DFT results

Crystal & Symmetry & System & Method & Remark & Result \\
\hline
Nb$_{2}$CoLaO$_{7}$Br & P4/mmm & -1.5% isotropic strain within the (001) plane & HSEsol & - & magnetic moment per atom 0.25 μ_B/atom \\
RhNb & Cmmm & - & DFT-r2SCAN & - & DOS within ~0.2 eV of E$_{F}$ 0.882 states/eV per atom; mean magnitude of the group velocity on the Fermi surface 4.008 10⁵ m/s \\
In$_{2}$CS & I$\bar{4}$2d & +1.5% uniaxial deformation along [110] & MACE-MPA-0 (machine-learned potential) & - & volume 20.9 Å3/atom \\
Ag$_{6}$Ti$_{2}$HfMg$_{3}$ & Cmmm & - & MS-PBEl & - & magnetic moment per atom 0.26 μ_B/atom \\
MnRu5Si4 & P4/mmm & - & PET-OMat-S (machine-learned potential) & not the ground state & lowest ω$_{opt}$(Γ) (< 0 if imaginary) 55.71 cm⁻¹ \\
Zn$_{3}$Pt$_{2}$Ce & P6/mmm & - & MACE-MPA-0 (machine-learned potential) & - & isotropic shear modulus μ (Hill approximation) 44.65 GPa; Hill Young's modulus E$_{H}$ 118.0 GPa; elastic stiffness c11 159.2 GPa; elastic stiffness c12 70.99 GPa; elastic stiffness c13 86.30 GPa; elastic stiffness c33 197.3 GPa \\
ZnAu$_{2}$IrSc$_{4}$ & R$\bar{3}$m & - & DFT-HSE06 & - & formation enthalpy -0.82 eV per atom \\
NaCoBa$_{2}$N & P4/mmm & - & DFT-PBEsol & - & DOS within ~0.2 eV of E$_{F}$ 0.500 states/eV per atom; isotropic shear modulus μ (Hill approximation) 25.11 GPa; Hill Young's modulus E$_{H}$ 63.92 GPa; elastic stiffness c11 85.32 GPa; elastic stiffness c12 7.11 GPa; elastic stiffness c13 17.85 GPa \\
Al$_{3}$CoNb$_{2}$ & Cmmm & - & SOGGA11 & - & magnetic moment per atom 0.11 μ_B/atom \\
Rb2CoF4 & I4/mmm & spins alternating (001) planes & DFT-PBEsol & - & density 4.434 g/cc; mean nearest-neighbor separation 2.258 Å \\
ReTa$_{4}$Se$_{10}$ & Cm & - & DFT-HSE06 & - & theoretical energy gap 0.00 eV \\
SrLaScO4 & I4mm & - & DFT-PBEsol & - & lowest ω$_{opt}$(Γ) (< 0 if imaginary) -65.62 cm⁻¹; ε$_{∞}$ (isotropic average) 4.703; long-wavelength refractive index n$_{∞}$ averaged over polarisation directions 2.169; birefringence n$_{∥}$ − n$_{⊥}$ relative to the optic axis 0.036 \\
ZnGeAs$_{2}$ & Pmm2 & - & DFT-PBEsol & - & energy relative to the I$\bar{4}$2d ordering 23.22 meV atom⁻¹ \\
Cu$_{2}$ZnMnTe$_{4}$ & P$\bar{4}$2m & - & BEEF-vdW & not the ground state & theoretical energy gap 0.00 eV \\
CdZn$_{3}$Mg$_{4}$Se$_{8}$ & C2 & +3% uniaxial deformation along [001] & DFT-PBEsol & - & directionally averaged hole effective mass (harmonic mean) 0.357 m0; strain energy per atom 3.355 meV atom⁻¹; axial stress under uniaxial loading (tensile positive) 1.456 GPa \\
Co$_{3}$NiPt$_{2}$ & C2/m & - & DFT-HSE06 & - & DOS within ~0.2 eV of E$_{F}$ 0.330 states/eV per atom; spin polarization near E$_{F}$ -23.53 %; largest local magnetic moment (spin contribution) 2.275 μB \\